First-principles data

rock-salt ZrB (space group Fm-3m, No. 225) by r²SCAN → mean atomic volume 15 Å³/atom
Ni5O6 (space group C2/m, No. 12), neutral O vacancy, O-rich by r²SCAN → E_f 2.7 eV
Hf4BC3 (space group Pm-3m, No. 221), no spin by r²SCAN → density 12.32 g/cm3, atomization energy per atom 7.73 eV per atom, DOS(EF) 0.236 per eV per atom
BiLaOSe2 (space group P4/nmm, No. 129) by optB86b-vdW → magnetic moment 0.0 Bohr magnetons per atom
Al2ZnGeN4 (space group Pmn21, No. 31) by r²SCAN+rVV10 → G-modulus 117 GPa, modulus of elasticity 294 GPa
Nb3LaSr3O12 (space group R3, No. 146) by r²SCAN → mean atomic volume 13 Å³/atom
(0001) Ga4In2O9 surface (space group P-3c1, No. 165) by the study of adsorption in HSE06+D4 (starting from r²SCAN's structures) → hydrogen adsorption energy E_ads at the HSE06-D4 level 0.363 eV
Os4BaSb12 skutterudite by r²SCAN → mean formation energy of a set of vacancies 2.07 eV
Zn3CdSe4 (space group I-42m, No. 121), neutral Cd vacancy by r²SCAN+rVV10 → ΔM_tot per vacancy 0.00 Bohr magnetons
AlGaSb2 (space group R3m, No. 160) by r²SCAN → density 4.84 g/cm3, signed distance to the hull of all other phases (positive above) 2 meV per atom, atomization energy per atom 3.13 eV per atom
NiFe4 (space group R-3m, No. 166) by r²SCAN → magnetic moment 2.4 Bohr magnetons per atom [experiment: Fe0.8Ni0.2 (alloy): saturation moment per atom 2.22 μB]
chalcopyrite ZnSnAs2 (space group I-42d) by r²SCAN+rVV10 → density 5.55 g/cm3, signed distance to the hull of all other phases (positive above) -98 meV per atom, atomization energy per atom 3.07 eV per atom [experiment: density 5.53 g/cm³ (298 K, pycnometry)]
(210) MnCd4SeS4 surface (space group I-4, No. 82) by HSE06, as a correction to r²SCAN+rVV10 → ionization energy I from DFT-HSE06 6.21 eV, EA (HSE06, most stable surface) 4.32 eV
AgAl5Te8 (space group P-42m) by r²SCAN+rVV10 → density 4.81 g/cm3, signed distance to the hull of all other phases (positive above) 9 meV per atom, atomization energy per atom 3.46 eV per atom
HgAgSbSe2 (space group P21/m, No. 11) by HSE06 → theoretical direct band gap 0.74 eV, theoretical electronic band gap Eg with SOC included 0.34 eV
(001) YSi2 surface (space group Cmcm, No. 63) by r²SCAN → surface energy 0.8 J/m²
monoclinic YNa3Cl6 by r²SCAN+rVV10 → magnetic moment 0.0 Bohr magnetons per atom
(101) GaNdTe2 surface (space group Cmcm, No. 63) by r²SCAN+rVV10 → surface energy 0.6 J/m²
PdFe4 (space group Fmmm, No. 69) by r²SCAN → magnetic moment 2.3 Bohr magnetons per atom
(100) CdCa2S3 surface (space group Fdd2, No. 43) by r²SCAN → surface energy 0.5 J/m²
SnZnAg2SeS3 (space group Cm, No. 8) by r²SCAN+rVV10 → G-modulus 16 GPa, modulus of elasticity 45 GPa
PdSr2Ge (space group Amm2, No. 38) by r²SCAN → magnetic moment 0.0 Bohr magnetons per atom
SnW (space group P213, No. 198) by r²SCAN, harmonic → minimum optical phonon frequency at q = 0 (r2SCAN, imaginary given as negative) 51 cm^-1, max. phonon frequency at q = 0 (r2SCAN, without NAC) 241 cm^-1, r2SCAN minimum phonon frequency ω_min over cell-doubling modes (< 0 if imaginary) -35 cm^-1, frequency of the leading phonon instability in r²SCAN (negative, 0 if no mode is unstable) -35 cm^-1, maximum phonon wavenumber at the r2SCAN level 241 cm^-1
GeW2O8 (space group P2/c, No. 13) by HSE06 → theoretical band-gap energy 4.2 eV